DFT results

crystal & system & theory & remark & ΔE for detaching one adatom to infinite separation on the surface [eV] \\
\hline
a 4-atom Mg cluster on bare WC(0001), ending in W & lowest form found, unreacted with the surface & RPBE & the same calculation in r2SCAN+rVV10 missed its lab check; the program warned about an electronic state & 0.38 \\
3-atom Nb cluster on the bare, p(2×2)-reconstructed Ge(100) surface with buckled dimers & lowest-energy structure found, unreacted with the surface & r²SCAN+rVV10 & this method missed its lab check; may include a change of the surface itself; an atom lies within the surface; rests on an intact structure that is metastable against reacting with the surface; the flat form isn't level & 0.57 \\